DFT results

hexagonal SrCuSb [P63/mmc], neutral Sr on the Sb site (Sr_Sb), 24-atom cell, chemical potentials of the pure elements by r2SCAN -> E_form 5.48 eV
triclinic NbWMo2S8 [P1], neutral S vacancy (V_S) (site 6 of 8), 24-atom cell, chemical potentials of the pure elements by MACE-MPA-0 (machine-learned potential) (remark: doubtful: it includes the strain energy of another functional's geometry) -> E_form 2.16 eV
loellingite FeAs2, neutral Ar interstitial (Ar_i), supercell of 24 atoms, under iron-rich conditions by PET-OMat-S (machine-learned potential) -> E_form 7.78 eV
tetragonal LiMnAs [P4/nmm], neutral Mn vacancy (V_Mn), 24-atom cell, chemical potentials of the pure elements by r2SCAN (remark: doubtful: it includes the strain energy of another functional's geometry) -> E_form 2.15 eV
HfZrSe2Te2 [P3m1], neutral Zr-on-Hf antisite, 24-atom cell, from the pure elements by PBE+D3(BJ) -> E_form -0.12 eV
triclinic Ta3MoSe8 [P1], neutral Ta vacancy (V_Ta) (site 1 of 3), 24-atom cell, chemical potentials of the pure elements by PET-OMAD-S (machine-learned potential) (remark: doubtful: it includes the strain energy of another functional's geometry) -> E_form 4.38 eV
monoclinic In2AlGaAs3Sb [Pm], neutral Sb on the Al site (Sb_Al), 32-atom cell, chemical potentials of the pure elements by PBEsol -> E_form 1.91 eV
monoclinic InGa2AlO6 [Cm], neutral Ga vacancy (V_Ga) (site 2 of 2), 30-atom cell, chemical potentials of the pure elements by MACE-MPA-0 (machine-learned potential) -> E_form 9.02 eV